Q: What does HISS give for oxygen vacancy (V_O) close to the interface between amorphous HfO2 and amorphous In3GaZn2O8 (at a depth of 5.5 Å in amorphous HfO2 from interface 2, 3-fold coordinated by Hf, E_F = E_VBM of a-In3GaZn2O8, relative to molecular O2) (remark: one site in one model; not converged with the cell's size; a lower structure may be missing; not checked against measurements)?
A: The formation energy (q = +2) is -2.87 eV.

Q: What does r2SCAN+rVV10 give for a single oxygen adatom on the clean (001) face of tetragonal W2N isostructural with β-Mo2N (remark: not checked against measurements; the slab's magnetism may be an artefact; the surface is metastable, as it has a lower form)?
A: The adatom binding energy relative to the free atom (negative = bound) is -6.697 eV.

Q: What does scalar-relativistic PBE0 give for an isolated neutral Li–Hf atom pair (b = 0 trajectory on the lowest electronic state found, as a function of relative translational energy) (remark: not checked against measurements)?
A: The distance of closest approach r_0 at E = 300 eV is 0.529 Å, the distance of closest approach r_0 at E = 1000 eV is 0.3453 Å and the distance of closest approach r_0 at E = 3000 eV is 0.2175 Å.

Q: What does ωB97X-D3(BJ) give for gaseous MoO2Cl⁺ (singlet, cation of: chlorodioxomolybdenum)?
A: The center–ligand internuclear distance R(Mo–O) is 1.634 Å, the Mo-Cl internuclear distance is 2.184 Å, the smallest ∠(Cl–Mo–O) is 109 °, the largest Cl–Mo–O bond angle is 110 ° and the O–Mo–O angle is 105 °.

Task: estimate the r2SCAN+rVV10 result for cation-substituted wurtzite AlN with 12.5 Mg and 12.5 Hf atoms per 100 cation sites and the dopants filling whole columns normal to the basal plane (relaxed lattice, Al36Mg6Hf6N48 simulation cell).
Answer: volume per cation site 22.21 Å^3, c-to-a ratio 1.557 and mean wurtzite internal parameter u 0.3914

Q: What does r2SCAN give for the sulfur–tin complex (S_O–Sn_Zn) in wurtzite zinc oxide (in the q = +2 charge state)?
A: The average Bader charge of 3 O atoms 2.4 Å from the defect center is -1.27 e, the average Bader charge of 3 Zn atoms 2.9 Å from the defect center is 1.21 e, the net atomic charge from Bader analysis for one O atom 3.4 Å from the center of the defect is -1.30 e, the average Bader charge of 3 O atoms 3.6 Å from the defect center is -1.26 e, the average Bader charge of 3 Zn atoms 4.0 Å from the defect center is 1.27 e and the net atomic charge from Bader analysis for one Zn atom 4.5 Å from the center of the defect is 1.29 e.

Q: What does rev-vdW-DF2 give for an ordered monolayer of the aminosilane C6H17NSi (O-H* + R-SiMe2(NMe2) → O-SiMe2R* + HNMe2, R = ethyl) on β-Si3N4(0001) with 6.0 OH and 6.0 NH per nm² (2 molecules per nm², 1 per cell) (remark: this kind of calculation missed its lab check; such changes were mostly too negative)?
A: The ΔWF upon coating (vacuum-level offset, band bending not included) is -1.13 eV.

Q: What does r2SCAN give for Rh on Ga's site in β-Ga2O3 (C2/m) (charge 0, on the Ga site with 6 O at 1.94 to 2.07 Å, atom: Ga with 4 O at 1.83 to 1.87 Å, 3.4 Å from the defect)?
A: The net Bader charge on Ga in the ground state is 1.91 e and the Bader charge difference Δq of Ga (defective minus pristine crystal) is 0.00 e.

Q: What does r2SCAN give for a Zn atom (bonded to 4 O; 3.70 Å from the defect) at an O vacancy (charge 0; the missing O was bonded to 2 In and 2 Zn; nearest metals In at 1.4 Å, Zn at 2.2 Å, Zn at 2.6 Å, Zn at 2.6 Å and In at 2.7 Å) in amorphous InGaZnO_x (In/Ga/Zn molar ratio 5/1/6) (remark: such values missed their lab check; a learned potential made the glass)?
A: The electric quadrupole interaction constant C_Q(⁶⁷Zn) is 14.9 MHz and the asymmetry parameter of the nuclear quadrupole interaction is 0.39.

Q: What does r2SCAN+rVV10 give for a gain peak (mostly the rock of CH3 bonded to N; the highest in wavenumber of 3 such) in the infrared difference spectrum (after less before, reacting groups only, field normal to the surface, 20 cm-1 line width) of the step SiMe3(NMe2) → SiMe3* + NMe2* on bare m-HfO2(-111) (simulation cell of 1.3 nm²) (remark: such values missed their lab check in r2SCAN+rVV10; the product may have lower forms)?
A: The harm. freq. is 1205 cm^-1.

Q: What does transition-state theory on optB88-vdW//r2SCAN+rVV10 give for the reaction [C11H19O2]* + HfCp(NMe2)3 → NMe2* + [C11H19O2]Hf(C5H5)(NMe2)2* (HfCp(NMe2)3 = (cyclopentadienyl)tris(dimethylamido)hafnium) at a full inhibitor layer of 2,2,6,6-tetramethyl-3,5-heptanedione (enol) (bound by Hthd → C11H19O2* + ½ H2; 1.3 per nm²) on bare tungsten(110) (1.48 nm² supercell, gas pressure 10 Pa) (remark: not checked against measurements; from a constrained structure, not a true saddle; the final products' energy is unknown; with estimated vibrations)?
A: The log10 of the net turnover frequency in s⁻¹ at 150 °C, neglecting competing reactions is -70.7, the log10 of the net turnover frequency in s⁻¹ at 250 °C, neglecting competing reactions is -58.6 and the log10 of the net turnover frequency in s⁻¹ at 350 °C, neglecting competing reactions is -50.3.

Q: What does r2SCAN give for Cr on Zr's site in monoclinic ZrO2 (P21/c) (net spin 2 μB at charge 0 and 3 μB at charge -1) (remark: the host also self-traps holes; such barriers missed their lab check, and real ones can be far lower)?
A: The hole capture barrier from Marcus theory (initial charge state -1) is 0.01 eV.

Task: estimate the RPBE//rev-vdW-DF2 result for Co/Si-terminated CoSi(100) with adsorbed CH3NHCCH2 (remark: the same calculation in rev-vdW-DF2 missed its lab check).
Answer: E_f [CH4(g)/NH3(g)/H2(g) reference] 3.83 eV

Q: What does r2SCAN give for the 96 O atoms in amorphous InGaZnO_x (In/Ga/Zn molar ratio 3/1/2) (pristine, quenched model 3) (remark: not checked against measurements; a learned potential made the glass)?
A: The σ of the initial-state O 1s CLS over atoms is 0.33 eV, the minimum initial-state O 1s binding energy shift relative to the mean is -0.71 eV and the maximum ΔE_B(O 1s) (initial-state, relative to the atoms' mean) is 0.95 eV.

Task: estimate the ωB97M-V/SMD//B3LYP-D4 result for wet-chemical Ge-H bond oxidation by aqueous H2O2 in a Ge(SiH3)2(OH)-H cluster representing SiGe (+3 explicit H2O, 1 M etchant, 1-step oxidation) (remark: this method missed its lab check; the change with temperature is unreliable; B3LYP-D4 and ωB97M-V disagree, so the saddle may be misplaced; probably too high, as this functional overestimates saddles with a long O-O bond; ωB97M-V's barriers for Ge and SiGe are far above those from measured etch rates).
Answer: largest free energy barrier at 80 °C measured from the reactants or any preceding minimum 164.0 kJ mol⁻¹ and log10 k (Eyring, per bond, k in s⁻¹, 80 °C, 1 M etchant) -11.4

Q: What does transition-state theory on rev-vdW-DF2//r2SCAN+rVV10 give for the reaction NH2* → NH* + H* (decomposition of an adsorbed fragment; the group's H moves to a surface Si atom that is two bonds from its site) at two neighbouring atoms of a step's edge (Si-NH2 and bare Si) on otherwise H-covered 4H-SiC(000-1) with bilayer steps (2.62 nm² cell) (remark: r2SCAN+rVV10 missed its lab check on barriers)?
A: The log10 k (k in s⁻¹) at 1100 °C is 7.3, the log10 k (k in s⁻¹) at 1350 °C is 8.2 and the log10 k (k in s⁻¹) at 1600 °C is 8.8.